First-principles data

According to PBE, tetragonal Sc2LaS4I (#123) has a Debye temperature (elastic) of 226.9 K.

In the lab, Co (P63/mmc) shows a Debye temperature of 380 K (resistivity). According to PET-OMat-S (machine-learned potential), cubic Co (#227) has a Debye temperature (elastic) of 444.4 K.